Computed values

When a Zr atom (in C9H17N2Zr; bonded to 2 N and 5 C, and to 2 O of the surface) of the adsorbed product of the step O-H* + ZrCp(NMe2)3 → O-Zr(C5H5)(NMe2)2* + HNMe2 on hydroxylated m-ZrO2(-111) slab with 4.5 bridge-bonded OH per nm² of surface (areal coverage of 0.75 per square nanometer) is calculated with r2SCAN ΔSCF on r2SCAN+rVV10 geometries (remark: its lab check passed, but had no case like this; its calibration, in a metal, may not carry over; the product may have lower forms; less sure for a transition metal in a compound), the binding energy E_b of the zirconium 3d5/2 level with respect to the vacuum level of the surface without adsorbates (calibrated to one measured line) is 185.68 eV.